| formula | system | method | remark | result |
|---|---|---|---|---|
| H-free amorphous silicon oxycarbide with 9 at.% C (Si₄₂C₁₀O₆₄ model) | one Ar atom, at one cell's bottleneck, in a ring of 12 Si, 1 C and 11 O atoms, centred 2.79 Å from the nearest atom of the undisturbed glass, closest contact Ar to O 2.88 Å, at the transition state | r²SCAN+rVV10 | the glass is a bond-switching model; the top is approximate, as no saddle converged | Bader charge on Ar 0.00 e; max. atomic displ. (host atoms) 0.08 angstrom; strain energy E_strain of the host glass 0.02 eV |
| hydrogen-terminated silicon (100)-(2×1) with one hydrogen atom at each end of every dimer | band of the bend of CH bonded to two C and Ru (mixed with the skeletal bend at CH bonded to two C and Ru; the 6th highest in wavenumber of 6 such; 5 modes per cell) at the reacting site after the step Si-H* + RuCp2 → Si-Ru(C5H5)* + CpH, 1.2 nm² cell | r²SCAN+rVV10 | not checked against measurements; this method's intensities are noisy on Si and Ge, and weak ones by twofold or more; the product may have lower forms | IR intensity per cell with the field normal to the surface 17 km/mol |
| sodium–iridium neutral-atom pair in isolation | lowest electronic state found, relative to the separate atoms | scalar-relativistic Hartree-Fock | not checked against measurements; lacks spin-orbit coupling, which matters here | E_int at R = 0.9 Å 157.6 eV; E_int at R = 1 Å 101.1 eV; E_int at R = 1.1 Å 64.45 eV; E_int at R = 1.2 Å 41.37 eV; E_int at R = 1.3 Å 27.02 eV; E_int at R = 1.4 Å 18.20 eV |
| reaction Ru(C2H5)Cp(CO)2* → RuCp(CO)2* + C2H5* on Ru(0001) precovered with 3.1 C2H5 per nm² | 1.59 nm² cell | r²SCAN+rVV10//rev-vdW-DF2 | the same calculation in rev-vdW-DF2 missed its lab check on clean surfaces' barriers; the barrier may be too high, as the path starts above the reactants' lowest state | activation barrier relative to the adsorbed reactant 0.95 eV; saddle-point energy with respect to the gaseous reactant -2.30 eV; difference in gas-referenced transition-state energy between the covered and clean surfaces (covered − clean) 0.61 eV |